Simulation summary

TaNbC2 (space group P4/mmm) by MACE-MPA-0 (machine-learned potential) (remark: without LO-TO splitting) -> top zone-centre optical mode 538 cm-1
MgAl7 (space group R-3m, no. 166) by PET-MAD-S 1.6 (machine-learned potential) (remark: without LO-TO splitting) -> top zone-centre optical mode 344 cm-1
In5P4Sb (space group R3m) by GGA-PBEsol (remark: without LO-TO splitting) -> top zone-centre optical mode 320 cm-1
HfTaSi2 (space group R-3m, no. 166) by MACE-MPA-0 (machine-learned potential) (remark: without LO-TO splitting) -> top zone-centre optical mode 342 cm-1
Fe5Co4Ni (space group P4/mmm, no. 123) by GGA-PBEsol (remark: without LO-TO splitting) -> top zone-centre optical mode 278 cm-1
CdZn4Se3Te2 (space group R3m, no. 160) by PET-OMAD-S+D3(BJ) (machine-learned potential) (remark: without LO-TO splitting) -> top zone-centre optical mode 241 cm-1
HfWC (space group P3m1, no. 156) by GGA-PBEsol (remark: without LO-TO splitting) -> top zone-centre optical mode 659 cm-1
ordered NiGe0.5Si0.5 (space group P2_1/m, no. 11) by MACE-MPA-0 (machine-learned potential) (remark: without LO-TO splitting) -> top zone-centre optical mode 355 cm-1
IrPtSi2 (space group Pmc2_1, no. 26) by GGA-PBEsol (remark: without LO-TO splitting) -> top zone-centre optical mode 446 cm-1
GeSb2STe3 (space group R3m, no. 160) by LDA (remark: without LO-TO splitting) -> top zone-centre optical mode 216 cm-1
NbSiC2 (space group R3m, no. 160) by GGA-PBEsol (remark: without LO-TO splitting) -> top zone-centre optical mode 700 cm-1
InGaSSe (space group P6_3mc, no. 186) by LDA (remark: without LO-TO splitting) -> top zone-centre optical mode 304 cm-1
LaMnRuSi2 (space group I-4m2) by PET-OMat-S (machine-learned potential) (remark: without LO-TO splitting) -> top zone-centre optical mode 357 cm-1
Sr2MoRuO6 (space group I4/m, no. 87) by MACE-MPA-0 (machine-learned potential) (remark: without LO-TO splitting) -> top zone-centre optical mode 508 cm-1
ScAlO3 (space group R3c) by GGA-PBE (remark: without LO-TO splitting) -> top zone-centre optical mode 682 cm-1
Ge3SSeTe (space group P3m1, no. 156) by GGA-PBEsol (remark: without LO-TO splitting) -> top zone-centre optical mode 216 cm-1